{"compound": "tetragonal P4mm BaTiO3(001) slab between two VN(001) contacts held at the same potential", "system": "thickness 16 cation planes, terminations TiO2 (bottom) and BaO (top), VN (rock salt) strained to fit the film, ideal abrupt interfaces, single domain", "method": "RPBE on r2SCAN+rVV10 geometries", "remark": "not checked against measurements; carriers spilled into the film in r2SCAN+rVV10, so barriers and fields reflect a pinned band edge, not the interface", "ΦBn(P↑) − ΦBn(P↓), averaged over both interfaces [eV]": 0.14}
{"compound": "short-circuited TiN(111)/Hf0.5Zr0.5O2(001)/TiN(111) capacitor with a polar Pca2_1 film and Ti-terminated electrodes", "system": "8 cation planes thick, ordered alloy, rock-salt TiN strained to fit the film, abrupt single-domain model, polarization counted from cubic fluorite, with Ti in place of all the outermost cations at its top interface", "method": "LDA on r2SCAN+rVV10 geometries", "remark": "not checked against measurements; sensitive to spin; electrons in the film probably pin an interface's barrier", "ΦBn(P↑) − ΦBn(P↓), averaged over both interfaces [eV]": -0.06}